Antisite As on the Ga sublattice next to a missing Ga atom (AsGa–VGa) in gallium arsenide (GaAs) (charge 0, spin 1/2, about C1 symmetry, nucleus: As with 3 Ga at 2.41 to 2.45 Å, 3.67 Å from the atom with the most spin) was studied in r2SCAN on HSE06 geometries (remark: probably depends on the cell's size; the isotropic part lacks core polarization; in a test radical the isotropic part was over 25% off the all-electron value), where its isotropic ⁷⁵As hyperfine coupling a equals 118 MHz and its axial ⁷⁵As hyperfine coupling b (A∥ = a + 2b) equals 18.3 MHz.